DFT results

Q: What does r2SCAN+rVV10//rev-vdW-DF2 give for HF(a) + O(a) → OH(a) + F(a) on Ir(100) (remark: not checked against measurements)?
A: The reaction energy at infinite separation of the adsorbed species is -0.72 eV.